Simulation summary

At the SevenNet-0 (machine-learned potential) level, neutral V(O) (site 1 of 3) in trigonal ScInAl2O6 [P-3m1, No. 164] (30-atom supercell, referenced to the pure elements) shows a defect formation energy of 6.48 eV.